In5SbAs4 (I4/mmm) by AM05 → DOS near E_F (about ±0.2 eV) 0.565 states/eV per atom
orthorhombic Ta2C3 (Cmcm), on the lattice of Ta2B3 by PBEsol → DOS near E_F (about ±0.2 eV) 0.361 states/eV per atom
TiNb5NiPt (Pmm2), +0.75% biaxial strain in the (100) plane by r2SCAN → DOS near E_F (about ±0.2 eV) 0.774 states/eV per atom, E_strain 2.334 meV/atom, avg. in-plane stress (+ = tension) 3.000 GPa
TiRhCoCd (F-43m) by LDA → DOS near E_F (about ±0.2 eV) 0.324 states/eV per atom, mean magnitude of the group velocity on the Fermi surface 3.262 10⁵ m/s
tetragonal AuTlTe2 (I-42d) by r2SCAN → DOS near E_F (about ±0.2 eV) 0.139 states/eV per atom
orthorhombic HfGe (Immm), on the lattice of TaGe by BLYP → DOS near E_F (about ±0.2 eV) 0.916 states/eV per atom, mean magnitude of the group velocity on the Fermi surface 3.673 10⁵ m/s
hexagonal Ti2GeN (P6_3/mmc), +6.75% shear strain between [0001] and [1-100] by r2SCAN → DOS near E_F (about ±0.2 eV) 0.507 states/eV per atom, E_strain 23.41 meV/atom, shearing stress (τ) 8.590 GPa
tetragonal ZrHf4Co (P4/mmm) by r2SCAN → DOS near E_F (about ±0.2 eV) 1.025 states/eV per atom
Mg2AlSi2 (Immm) by LDA (VWN) → DOS near E_F (about ±0.2 eV) 0.356 states/eV per atom
tetragonal V2MoNi (P4/mmm), at 6 GPa by r2SCAN → DOS near E_F (about ±0.2 eV) 1.204 states/eV per atom, mean magnitude of the group velocity on the Fermi surface 2.486 10⁵ m/s
tetragonal ZrNi2Si2 (I4/mmm), +4.5% shear strain between [100] and [001] by LDA → DOS near E_F (about ±0.2 eV) 0.580 states/eV per atom
AuZn5 (P-62m) by r2SCAN → DOS near E_F (about ±0.2 eV) 0.156 states/eV per atom, total energy with respect to the Cmmm structure -46.76 meV/atom
orthorhombic MgScPt4Si2 (Amm2) by optB88-vdW → DOS near E_F (about ±0.2 eV) 0.308 states/eV per atom
trigonal MnTaNb (P3m1), on the lattice of TiTaNb by LDA → DOS near E_F (about ±0.2 eV) 0.861 states/eV per atom, mean magnitude of the group velocity on the Fermi surface 4.066 10⁵ m/s
tetragonal MnFe4Pd2Ni (P4/mmm), +2.4% uniaxial strain along [100], other dimensions held by PBEsol → DOS near E_F (about ±0.2 eV) 0.809 states/eV per atom, near-E_F spin polarization -18.63 %, maximum local spin moment 2.985 μB, E_strain 6.745 meV/atom, stress along the uniaxial loading direction (positive for tension) 7.179 GPa
tetragonal Fe7InN2 (P4/mmm) by r2SCAN+SOC → DOS near E_F (about ±0.2 eV) 0.730 states/eV per atom, maximum local spin moment 2.943 μB, largest orbital moment magnitude on any atom 0.079 μB
rhombohedral Mn2CrGeS6 (R3) by HSE06 → DOS near E_F (about ±0.2 eV) 0.148 states/eV per atom, near-E_F spin polarization 48.25 %, maximum local spin moment 3.828 μB
orthorhombic MgTiAg4 (Cmmm), +0.75% uniaxial strain along [100] by vdW-DF-cx → DOS near E_F (about ±0.2 eV) 0.496 states/eV per atom
tetragonal TaTiCo4Al2 (P4/mmm) by OFR2 → DOS near E_F (about ±0.2 eV) 0.379 states/eV per atom, near-E_F spin polarization 99.95 %, maximum local spin moment 0.859 μB
tetragonal WCo3Si5 (I-4m2) by PBEsol+SOC → DOS near E_F (about ±0.2 eV) 0.281 states/eV per atom
cubic CrMn2Cu (Fm-3m) by LDA (VWN) (remark: doubtful) → DOS near E_F (about ±0.2 eV) 1.022 states/eV per atom, mean magnitude of the group velocity on the Fermi surface 2.169 10⁵ m/s, near-E_F spin polarization -5.93 %, maximum local spin moment 2.737 μB
cubic Ni2CoGe (F-43m) by AM05 → DOS near E_F (about ±0.2 eV) 1.144 states/eV per atom, mean magnitude of the group velocity on the Fermi surface 1.906 10⁵ m/s
tetragonal PbHgSe2 (P4/mmm) by BEEF-vdW → DOS near E_F (about ±0.2 eV) 0.346 states/eV per atom
monoclinic Sc2InAuSe4 (P2/m) by LDA → DOS near E_F (about ±0.2 eV) 0.147 states/eV per atom
cubic Rh7Al (Fm-3m), -2.25% biaxial strain in the (001) plane by BEEF-vdW → DOS near E_F (about ±0.2 eV) 1.072 states/eV per atom, E_strain 17.36 meV/atom, avg. in-plane stress (+ = tension) -8.771 GPa
tetragonal La2Pd4GeSb3 (P-4m2) by mBEEF (remark: doubtful) → DOS near E_F (about ±0.2 eV) 0.364 states/eV per atom
tetragonal SmFeSi (P4/nmm) by PBEsol+U → DOS near E_F (about ±0.2 eV) 0.880 states/eV per atom, near-E_F spin polarization 33.93 %, maximum local spin moment 5.700 μB
tetragonal Co3CuAl4 (P4/mmm), -1.2% uniaxial strain along [100] by r2SCAN → DOS near E_F (about ±0.2 eV) 0.349 states/eV per atom, E_strain 1.317 meV/atom, stress along the uniaxial loading direction (positive for tension) -3.022 GPa
rhombohedral Pd2AuBi4 (R-3m), at 1 GPa by r2SCAN → DOS near E_F (about ±0.2 eV) 0.367 states/eV per atom
rhombohedral Mo3Rh2Cu3 (R32) by HISS → DOS near E_F (about ±0.2 eV) 0.521 states/eV per atom
1T-MoS2 (P-3m1), at 4 GPa by HSE06+D3(BJ) → DOS near E_F (about ±0.2 eV) 0.287 states/eV per atom, mean magnitude of the group velocity on the Fermi surface 5.432 10⁵ m/s
rhombohedral Pd2Se3 (R-3m), at 1 GPa by optB88-vdW → DOS near E_F (about ±0.2 eV) 0.538 states/eV per atom